Formula, Case, Functional, Remark, Result
amorphous Ga-Zn oxide (Ga:Zn = 5:1), "O atom (bonded to 2 Ga and 1 Zn; 3.95 Å from the defect) at an O vacancy (charge +2; the missing O was bonded to 2 Ga and 2 Zn; nearest metals Ga at 2.2 Å, Ga at 2.4 Å, Zn at 2.5 Å, Zn at 2.8 Å and Ga at 3.4 Å)", HSE06 on r²SCAN geometries, such values missed their lab check; a learned potential made the glass, ¹⁷O quadrupolar coupling constant C_Q 5.41 MHz
a-In-Zn-O (cation ratio In:Zn = 2:1), "O atom (bonded to 3 In and 1 Zn; 3.47 Å from the defect) at an O vacancy (charge +2; the missing O was bonded to 2 In and 1 Zn; nearest metals Zn at 1.5 Å, In at 2.1 Å, Zn at 2.7 Å, In at 2.9 Å and Zn at 3.1 Å)", DFT-r2SCAN, "such values missed their lab check; a learned potential made the glass; the sign means little, as η is near 1", ¹⁷O quadrupolar coupling constant C_Q 2.51 MHz; electric field gradient asymmetry parameter 0.94
amorphous In-Zn oxide (In:Zn = 1:2), "O atom (bonded to 2 In and 2 Zn at 1.94 to 2.34 Å), defect-free, quenched sample 6", LAK on r²SCAN geometries, such values missed their lab check; a learned potential made the glass, ¹⁷O quadrupolar coupling constant C_Q -1.98 MHz
"In-Ga-Zn oxide (amorphous, 1:4:1 metal atomic ratio)", "O atom (of a hydroxyl; neighbours Ga at 1.88 Å (which has 4 O), In at 2.10 Å (6 O); H at 0.974 Å; 0.97 Å from the defect) at interstitial H (charge -1; as a hydroxyl; nearest metals Ga at 2.5 Å, Ga at 2.6 Å, In at 2.8 Å, Ga at 2.8 Å and Ga at 3.6 Å)", DFT-r2SCAN, "such values missed their lab check; a learned potential made the glass; metals trap two of the electrons, and in HSE06 such forms are almost never as stable as charge +1; the sign means little, as η is near 1", ¹⁷O quadrupolar coupling constant C_Q 6.66 MHz; electric field gradient asymmetry parameter 0.94
a-Ga₂O₃, "O atom (bonded to 3 Ga; 2.51 Å from the defect) at an O vacancy (charge 0; the missing O was bonded to 3 Ga; nearest metals Ga at 1.4 Å, Ga at 1.5 Å, Ga at 2.8 Å, Ga at 3.2 Å and Ga at 3.3 Å)", DFT-r2SCAN, such values missed their lab check; a learned potential made the glass, ¹⁷O quadrupolar coupling constant C_Q 5.62 MHz; electric field gradient asymmetry parameter 0.48
a-In-Ga-O (cation ratio In:Ga = 1:5), "O atom (bonded to 2 In and 2 Ga; 3.97 Å from the defect) at an O vacancy (charge +2; the missing O was bonded to 1 In and 2 Ga; nearest metals Ga at 1.7 Å, Ga at 2.3 Å, In at 2.5 Å, Ga at 3.0 Å and Ga at 3.2 Å)", HSE06 on r²SCAN geometries, "such values missed their lab check; a learned potential made the glass; the sign means little, as η is near 1", ¹⁷O quadrupolar coupling constant C_Q 2.11 MHz
amorphous Ga-Zn oxide (Ga:Zn = 1:1), "O atom (bonded to 1 Ga and 2 Zn; 3.12 Å from the defect) at an O vacancy (charge 0; the missing O was bonded to 3 Ga; nearest metals Ga at 1.5 Å, Ga at 1.9 Å, Ga at 2.1 Å, Zn at 3.2 Å and Zn at 3.6 Å)", DFT-r2SCAN, such values missed their lab check; a learned potential made the glass; includes a lasting rearrangement of the glass, ¹⁷O quadrupolar coupling constant C_Q 4.55 MHz; electric field gradient asymmetry parameter 0.50
"In-Ga-Zn oxide (amorphous, 1:1:4 metal atomic ratio)", "O atom (bonded to 2 Ga and 2 Zn; to 2 Ga and 1 Zn without the defect; 3.27 Å from the defect) at an O vacancy (charge 0; the missing O was bonded to 2 Ga and 2 Zn; nearest metals Ga at 1.5 Å, Ga at 1.6 Å, Zn at 2.5 Å, Zn at 2.8 Å and Zn at 3.3 Å)", HSE06 on r²SCAN geometries, such values missed their lab check; a learned potential made the glass; includes a lasting rearrangement of the glass, ¹⁷O quadrupolar coupling constant C_Q 4.09 MHz
amorphous In-Ga-Zn oxide (In:Ga:Zn = 2:3:1), "O atom (bonded to 2 Ga and 1 Zn at 1.83 to 1.97 Å), defect-free, quenched sample 4", r²SCAN with semicore states, such values missed their lab check; a learned potential made the glass, ¹⁷O quadrupolar coupling constant C_Q 4.29 MHz
a-Ga-Zn-O (cation ratio Ga:Zn = 1:2), "O atom (bonded to 2 Ga and 1 Zn; to 2 Ga and 2 Zn without the defect; 3.07 Å from the defect) at an O vacancy (charge 0; the missing O was bonded to 4 Zn; nearest metals Zn at 1.4 Å, Zn at 1.4 Å, Zn at 1.7 Å, Zn at 3.1 Å and Zn at 3.4 Å)", DFT-r2SCAN, such values missed their lab check; a learned potential made the glass, ¹⁷O quadrupolar coupling constant C_Q 3.81 MHz; electric field gradient asymmetry parameter 0.52
"In-Ga-Zn oxide (amorphous, 3:2:1 metal atomic ratio)", "O atom (bonded to 2 In and 1 Ga; to 2 In and 2 Ga without the defect; 1.74 Å from the defect) at an O vacancy (charge +2; the missing O was bonded to 2 In, 1 Ga and 1 Zn; nearest metals In at 2.3 Å, In at 2.3 Å, Ga at 2.3 Å, Zn at 2.4 Å and Ga at 3.6 Å)", LAK on r²SCAN geometries, such values missed their lab check; a learned potential made the glass; includes a lasting rearrangement of the glass, ¹⁷O quadrupolar coupling constant C_Q 4.61 MHz
"In-Ga-Zn oxide (amorphous, 5:1:6 metal atomic ratio)", "O atom (bonded to 3 In and 1 Zn at 1.90 to 2.40 Å), defect-free, quenched sample 7", r²SCAN with semicore states, such values missed their lab check; a learned potential made the glass, ¹⁷O quadrupolar coupling constant C_Q 3.04 MHz
a-Ga-Zn-O (cation ratio Ga:Zn = 2:1), "O atom (bonded to 3 Ga at 1.78 to 1.96 Å), defect-free, quenched sample 8", r²SCAN with semicore states, such values missed their lab check; a learned potential made the glass, ¹⁷O quadrupolar coupling constant C_Q 4.91 MHz
a-InGaZnO₄, "O atom (bonded to 3 In; 2.67 Å from the defect) at an O vacancy with one H 2.3 Å away (charge +1; as H on metal; the missing O was bonded to 1 In, 1 Ga and 2 Zn; the metals nearest to the vacant site are Ga at 2.0 Å, Zn at 2.2 Å, Zn at 2.4 Å, In at 3.0 Å and Ga at 3.1 Å)", HSE06 on r²SCAN geometries, such values missed their lab check; a learned potential made the glass, ¹⁷O quadrupolar coupling constant C_Q 5.19 MHz
"In-Ga-Zn oxide (amorphous, 2:1:3 metal atomic ratio)", "O atom (bonded to 2 In and 1 Ga; 2.80 Å from the defect) at an O vacancy holding two H (charge +2; as one H on metal and a hydroxyl; the missing O was bonded to 2 In and 2 Zn; nearest metals In at 2.1 Å, In at 2.2 Å, Zn at 2.6 Å, Zn at 3.1 Å and Zn at 3.2 Å)", LAK on r²SCAN geometries, such values missed their lab check; a learned potential made the glass, ¹⁷O quadrupolar coupling constant C_Q 3.38 MHz
amorphous In-Ga-Zn oxide (In:Ga:Zn = 5:1:3), "O atom (bonded to 1 Ga and 3 Zn; 2.88 Å from the defect) at an O vacancy holding one H (charge +1; as H on metal; the missing O was bonded to 1 In, 1 Ga and 1 Zn; nearest metals Ga at 1.7 Å, Zn at 1.8 Å, In at 2.3 Å, Zn at 3.4 Å and In at 3.5 Å)", HSE06 on r²SCAN geometries, such values missed their lab check; a learned potential made the glass, ¹⁷O quadrupolar coupling constant C_Q -3.57 MHz
amorphous In-Ga oxide (In:Ga = 2:1), "O atom (bonded to 2 In and 2 Ga; 3.37 Å from the defect) at an O vacancy (charge 0; the missing O was bonded to 2 In and 1 Ga; nearest metals Ga at 1.5 Å, In at 1.9 Å, In at 2.4 Å, In at 3.2 Å and Ga at 3.3 Å)", DFT-r2SCAN, such values missed their lab check; a learned potential made the glass, ¹⁷O quadrupolar coupling constant C_Q 2.30 MHz; electric field gradient asymmetry parameter 0.81
a-In-Ga-O (cation ratio In:Ga = 1:1), "O atom (bonded to 1 In and 2 Ga; 3.42 Å from the defect) at interstitial H (charge +1; as a hydroxyl; nearest metals Ga at 2.3 Å, Ga at 2.4 Å, Ga at 2.7 Å, Ga at 2.8 Å and In at 2.9 Å)", HSE06 on r²SCAN geometries, such values missed their lab check; a learned potential made the glass, ¹⁷O quadrupolar coupling constant C_Q 4.87 MHz
a-In-Ga-O (cation ratio In:Ga = 1:2), "O atom (bonded to 1 In and 2 Ga; 3.28 Å from the defect) at interstitial H (charge +1; as a hydroxyl; nearest metals Ga at 2.5 Å, In at 2.6 Å, Ga at 2.7 Å, Ga at 2.8 Å and In at 3.2 Å)", LAK on r²SCAN geometries, such values missed their lab check; a learned potential made the glass, ¹⁷O quadrupolar coupling constant C_Q 4.95 MHz
amorphous Ga-Zn oxide (Ga:Zn = 1:5), "O atom (bonded to 4 Zn; 2.90 Å from the defect) at interstitial H (charge -1; as a hydroxyl; nearest metals Zn at 2.4 Å, Zn at 2.5 Å, Zn at 2.6 Å, Zn at 2.6 Å and Zn at 2.8 Å)", HSE06 on r²SCAN geometries, "such values missed their lab check; a learned potential made the glass; it may ionize in a larger cell; metals trap two of the electrons, and in HSE06 such forms are almost never as stable as charge +1; includes a lasting rearrangement of the glass", ¹⁷O quadrupolar coupling constant C_Q -1.35 MHz
a-In-Zn-O (cation ratio In:Zn = 1:5), "O atom (bonded to 2 In and 2 Zn; 2.95 Å from the defect) at an O vacancy holding one H (charge +1; as H on metal; the missing O was bonded to 2 In and 2 Zn; nearest metals Zn at 2.0 Å, Zn at 2.0 Å, In at 2.2 Å, In at 2.9 Å and Zn at 3.2 Å)", HSE06 on r²SCAN geometries, "such values missed their lab check; a learned potential made the glass; the sign means little, as η is near 1", ¹⁷O quadrupolar coupling constant C_Q -2.54 MHz
"In-Ga-Zn oxide (amorphous, 4:1:1 metal atomic ratio)", "O atom (bonded to 2 In and 1 Ga; 2.68 Å from the defect) at an O vacancy with one H 4.2 Å away (charge -1; as H on metal; the missing O was bonded to 1 In and 2 Ga; the metals nearest to the vacant site are Zn at 1.7 Å, In at 1.8 Å, In at 2.3 Å, In at 2.4 Å and Ga at 3.5 Å)", HSE06 on r²SCAN geometries, "such values missed their lab check; a learned potential made the glass; metals trap two of the electrons, and in HSE06 such forms are almost never as stable as charge +1", ¹⁷O quadrupolar coupling constant C_Q 5.56 MHz
"In-Ga-Zn oxide (amorphous, 3:1:1 metal atomic ratio)", "O atom (bonded to 2 In and 1 Ga; 2.83 Å from the defect) at interstitial H (charge +1; as a hydroxyl; nearest metals In at 2.6 Å, In at 2.6 Å, In at 2.6 Å, Ga at 2.7 Å and In at 2.8 Å)", DFT-r2SCAN, such values missed their lab check; a learned potential made the glass; includes a lasting rearrangement of the glass, ¹⁷O quadrupolar coupling constant C_Q 5.90 MHz; electric field gradient asymmetry parameter 0.26
a-In₂O₃, "O atom (bonded to 4 In at 2.08 to 2.33 Å), defect-free, quenched sample 5", r²SCAN with semicore states, such values missed their lab check; a learned potential made the glass, ¹⁷O quadrupolar coupling constant C_Q 1.99 MHz